half-Heusler TaPtGa
functional: PBEsol
VRH shear modulus G: 75.57 GPa
Hill Young's modulus EH: 200.6 GPa
elastic constant C11: 261.0 GPa
elastic constant C12: 159.7 GPa
elastic constant C44: 98.84 GPa